formula; space group; functional; result
cubic intermetallic Tm₃Ni₆Ga₂; Im-3m; r2SCAN; volume 15.2 Å3/atom
monoclinic Sr₂PdTeO₆; C2/m; r²SCAN shifted to the HSE06 gap; "refractive index at 589 nm for light polarized at 10° to a 1.97; refractive index at 589 nm for light polarized along b 2.10; refractive index at 589 nm approximately along c* 2.16"